{"formula": "Pb7S2Te5", "sg": "P-1, no. 2", "case": "Ge_Pb (next to 3 S and 3 Te), 1 in 14", "xc": "r²SCAN", "remark": "doubtful: the cells may differ in a second way, such as a distortion that only some of them made, so their differences needn't come from the stated change", "calculated largest spacing between adjacent energy levels near the Fermi level [eV]": 1.035, "calculated energy gap between occupied and unoccupied states [eV]": 1.035}
{"formula": "Sc2Ga3AlN6", "sg": "C2/m, no. 12", "xc": "DD-r²SCANH", "calculated largest spacing between adjacent energy levels near the Fermi level [eV]": 3.077, "calculated energy gap between occupied and unoccupied states [eV]": 3.077}